Simulation summary

When a sheet of Ge2SSe is calculated with PBEsol, the CBM depth below vacuum is 3.37 eV.
When a two-dimensional crystal of GeSb2S4 is calculated with r2SCAN (remark: doubtful), the CBM depth below vacuum is 5.85 eV.
We ran PBEsol on a two-dimensional crystal of Al3Se2S and found that its CBM depth below vacuum is 4.03 eV.
When a two-dimensional crystal of ordered W0.5Mo0.5S2 is calculated with LDA, the CBM depth below vacuum is 4.25 eV.
When a two-dimensional crystal of ordered W0.5Mo0.5S0.5Se1.5 is calculated with RPBE+SOC (remark: doubtful), the CBM depth below vacuum is 3.49 eV.
We ran PBEsol on a two-dimensional crystal of ordered BiSbSe0.5Te2.5 (remark: doubtful) and found that its CBM depth below vacuum is 4.35 eV.
We ran HSE06 on a sheet of In2TeSe (remark: doubtful) and found that its CBM depth below vacuum is 4.03 eV.
When a two-dimensional crystal of ZrSSe (on the lattice of PtSSe) is calculated with PBEsol, the CBM depth below vacuum is 5.29 eV.
We ran LDA on a two-dimensional crystal of PtSe2 (platinum diselenide) (+4% uniaxial strain in its plane, at right angles to a shortest lattice vector, other dimensions held) and found that its CBM depth below vacuum is 4.71 eV.
We ran PBEsol on a two-dimensional crystal of BiOBr (bismuth oxide bromide) and found that its CBM depth below vacuum is 4.81 eV.
We ran HSE06@PBE on a sheet of WMoSe4 (-0.8% biaxial strain in its plane) and found that its CBM depth below vacuum is 3.29 eV.
When a sheet of CrPS4 is calculated with PBE, the CBM depth below vacuum is 5.02 eV.
We ran PBEsol on a two-dimensional crystal of HfSn2S4Se2 (+1.2% biaxial strain in its plane) (remark: doubtful) and found that its CBM depth below vacuum is 5.87 eV.
When a two-dimensional crystal of BiPSeTe2 is calculated with PBE (remark: doubtful), the CBM depth below vacuum is 4.48 eV.
We ran LDA on a two-dimensional crystal of HfSSe (+0.5% biaxial strain in its plane) (remark: doubtful) and found that its CBM depth below vacuum is 5.23 eV.
We ran PBE0@PBE on a two-dimensional crystal of Zn2PI (remark: doubtful) and found that its CBM depth below vacuum is 1.97 eV.
We ran PBE on a sheet of SnBiSbTe4 (+1.5% biaxial strain in its plane) and found that its CBM depth below vacuum is 4.60 eV.
When a sheet of Bi4SeTe5 is calculated with PBE, the CBM depth below vacuum is 4.46 eV.
We ran PBE+D3(BJ) on a two-dimensional crystal of Cd2PI (on the lattice of Cd2AsI) and found that its CBM depth below vacuum is 3.94 eV.
When a two-dimensional crystal of Sn2PtS2Se4 (+3.2% biaxial strain in its plane) is calculated with optB86b-vdW (remark: doubtful), the CBM depth below vacuum is 4.90 eV.
When a two-dimensional crystal of PbO (lead monoxide) is calculated with revPBE, the CBM depth below vacuum is 1.48 eV.
We ran PBE on a two-dimensional crystal of ordered Hf0.5Zr0.25Ti0.25NBr (remark: doubtful) and found that its CBM depth below vacuum is 4.99 eV.
When a two-dimensional crystal of ZnO (zinc(II) oxide) is calculated with PBEsol, the CBM depth below vacuum is 3.46 eV.
We ran HSE06@PBE on a two-dimensional crystal of Bi2Sb4Se6Te3 (-2.4% biaxial strain in its plane) and found that its CBM depth below vacuum is 4.28 eV.